DFT results

Calculations on the aqueous oxidation of the Si-H bond of Si-H on the dimer of a nine-atom cage cut from Si(100) and capped with H (a cluster model of silicon) by peracetic acid (concerted oxidation with 3 additional explicit waters, etchant concentration 1 mol L⁻¹) with ωB97M-V/SMD//B3LYP-D4 (remark: this method missed its lab check; the change with temperature is unreliable) yield a log10 of the Eyring rate per bond in s⁻¹ (80 °C, 1 mol/L of etchant) of -8.7.